Calculated properties

* Cd$_4$Ge$_4$As$_7$P (space group R3m, rhombohedral): r2SCAN meta-GGA (remark: doubtful: it includes the strain energy of another functional's geometry) formation energy from the elements 0.0 eV per atom
* W$_3$HfC$_4$ (space group P$\bar{1}$, triclinic), Nb replacing W (Nb$_{W}$) (site 2 of 2), 1 in 12: DFT (PBEsol) (remark: doubtful: the cells may differ in a second way, such as a distortion that only some of them made, so their differences needn't come from the stated change) electronic density of states near the Fermi level (within about 0.4 eV) 0.317 states/eV per atom